Calculated properties

interstitial H in amorphous In-Ge oxide (In:Ge = 5:1) / HSE06 hybrid DFT (remark: a learned potential made the glass; probably too shallow; leaves out levels buried in the valence band) / σ of the occupied KS level of H over sites, charge -1: 0.17 eV